First-principles data

* Sc4MoN4 (space group I4/m): r2SCAN meta-GGA V/N 12.2 Å³/atom
* LaScHfO5 (space group P2_1/c, No. 14): r2SCAN meta-GGA V/N 12.4 Å³/atom
* LaZnO2 (space group P4mm): r2SCAN meta-GGA E_form -2.65 eV atom⁻¹
* LaTaCuSi (space group Cmcm, No. 63): PET-MAD, harmonic, on a structure that the potential relaxed and DFT didn't lowest Γ-point optical phonon frequency from a machine-learned potential (negative if imaginary) 71 cm⁻¹, highest zone-centre mode wavenumber from an ML force field neglecting LO/TO splitting 307 cm⁻¹, minimum phonon frequency over cell-doubling q-points with a machine-learned interatomic potential (negative values denote imaginary frequencies) 27 cm⁻¹, imaginary soft-mode frequency from an ML potential (most negative value, 0 if none) 0 cm⁻¹, phonon ω_max (MLIP) 307 cm⁻¹, MLIP-predicted mean phonon wavenumber 150 cm⁻¹
* InGaGe2Te (space group C2221), (170) surface: r2SCAN+rVV10 work function φ 4.34 eV
* MgO (space group Pm-3m, No. 221): r2SCAN meta-GGA magnetic moment 0.00 μB/atom
* CuO (space group P42/mmc): r2SCAN+U+rVV10 stabilization energy of the best altermagnetic state over the best non-altermagnetic state -5.1 meV per magnetic atom
* AgCo2O4 (space group C2/m, No. 12): HSE06 hybrid DFT computed VBM–CBM gap 0.36 eV